DFT results

Fr2OsO3 in P6_3/mmc / r2SCAN+rVV10 shifted to the HSE06 gap / direct absorption onset at α = 1 μm⁻¹: 3.20 eV / calculated excess of the optical onset over the energy gap: 0.01 eV / direct absorption onset at α = 10 μm⁻¹: 3.20 eV / absorption coefficient at 589 nm from direct transitions: 0.00 per μm / theoretical maximum power conversion efficiency of a 0.5 μm thick solar cell from direct absorption: 0.6 %
KHgSbS3 in C2/c / r2SCAN+rVV10 / ⟨q_Bader⟩(K): 0.82 e / ⟨q_Bader⟩(Hg): 0.61 e / ⟨q_Bader⟩(Sb): 1.16 e / ⟨q_Bader⟩(S): -0.86 e
LiDySe2 in R-3m / r2SCAN shifted to the HSE06 gap / real part of the refractive index at 589 nm with the electric field perpendicular to c: 2.67 / c-axis refractive index at 589 nm: 2.52
Mn2Ir in Cmcm / r2SCAN / formation energy from the elements: -0.41 eV/atom
La2Pt4Sn3Ge in P-4m2 / r2SCAN / unscreened Drude plasma energy: 4.37 eV / minimum unscreened ħω_p over polarizations: 2.45 eV / lowest plasmon frequency: 12.57 eV / −Re(ε)/Im(ε) at a wavelength of 633 nm: 0.23 / solar absorptance αs (opaque): 43 % / visible light transmittance of a 10 nm film: 35 %
Ba3CaLa2Te6 in C2/m / r2SCAN+rVV10 / density of states at the Fermi level with spin-orbit coupling: 0.40 per eV per atom
ZnWN2 in P6_3/mmc / r2SCAN / C11: 581 GPa / C12: 210 GPa / C13: 131 GPa / C33: 514 GPa / C44: 65.1 GPa
In2Ga3Bi2 in C2/m / r2SCAN+rVV10 / σ_abs/V for a small spherical nanoparticle in water at λ = 400–700 nm: 7.8 μm²/μm³ / σ_abs/V for a small spherical nanoparticle in water at λ = 700–1350 nm: 1.8 μm²/μm³